Calculated properties

intermetallic IrAl$_{3}$ [Cmcm, #63]
functional: SOGGA11
mean density of states in a window of roughly ±0.4 eV centred on E$_{F}$: 0.213 states/eV per atom

AuSbS$_{2}$ [P$\bar{1}$, #2], (100) slab, film 10.7 angstroms in thickness
functional: HSE12
remark: doubtful: it includes the strain energy of another functional's geometry
surface energy γ: 0.09 J m⁻²

intermetallic RuNi$_{4}$Al$_{5}$ [P4/m, #83], v$_{\mathrm{Al}}^{×}$ defect (8-fold site), periodic cell with 30 atoms
functional: DFT (r2SCAN)
mean radial shift ⟨Δr⟩ of the defect's first neighbours (negative if inward): -0.023 Å
largest atomic shift in the host crystal: 0.026 Å

intermetallic MgTbNi [Cmcm, #63]
functional: PET-OMat-S (machine-learned potential)
formation energy per atom: -0.33 eV atom⁻¹

Ag
functional: SOGGA
mean density of states in a window of roughly ±0.4 eV centred on E$_{F}$: 0.274 states/eV per atom

Ba6HfZr3O14 [Amm2]
functional: MACE-MPA-0 (machine-learned potential)
largest normal-mode wavenumber at the simulation cell's Brillouin-zone center: 740.1 cm⁻¹
excess enthalpy over a mechanical mixture of I4/mmm Ba$_{3}$Hf$_{2}$O$_{7}$ and I4/mmm Ba$_{3}$Zr$_{2}$O$_{7}$: 0.439 meV/atom

Cs4HClBr2 [P2/m], S substituting for Cl, 1 in 4
functional: DFT (r2SCAN)
remark: doubtful
maximum atom-resolved spin moment: 0.868 Bohr magnetons

Fr$_{3}$K$_{2}$AgSbP [R3m, #160]
functional: DFT (r2SCAN)
CBM effective mass: 0.18 m_0

titanium chromium carbide (TiCrC) [R3m, #160], (11$\bar{2}$0) slab, film 8.9 angstroms in thickness
functional: MS-B86bl
mean density of states in a window of roughly ±0.2 eV centred on E$_{F}$: 0.643 states/eV per atom

Ba2CdSb2 [Cmc21]
functional: r2SCAN+SOC
orientationally averaged effective hole mass (harmonic average): 0.241 m_0

titanium niobium silicide (TiNbSi) [P31m, #157], Mo$_{\mathrm{Ti}}$ defect, 1 of 9 replaced
functional: optB88-vdW
remark: doubtful: it includes the strain energy of another functional's geometry
substitution energy: 0.93 eV

HgGa4Sb4Te [R3m], (11-20) surface, 6.5 Å film
functional: hybrid DFT (HSE06)
CBM depth below vacuum: 4.32 eV

titanium gallium nitride (Ti$_{4}$GaN$_{2}$) [Cmcm, #63], Ge$_{\mathrm{Ga}}$ defect, 1 of 6 replaced
functional: hybrid DFT (HSE06)
substitution energy: -0.37 eV

RuAl2 [I4/mmm], Pb substituting for Ru, 4.17% Pb
functional: hybrid DFT (HSE06)
remark: doubtful
calculated HOMO-LUMO energy gap ΔE$_{HL}$: 0.000 eV
net spin magnetisation per cell: 2 Bohr magnetons

Na$_{3}$Sr$_{3}$Sb$_{2}$Bi [P$\bar{6}$2m, #189], (10$\bar{1}$0) slab, film 14.2 angstroms in thickness
functional: r2SCAN+D4
surface energy γ: 0.70 J m⁻²

HfTaTi2Se8 [Cm], sheet, 2 layers
functional: HSE06+D3(BJ)
mean density of states in a window of roughly ±0.2 eV centred on E$_{F}$: 0.281 states/eV per atom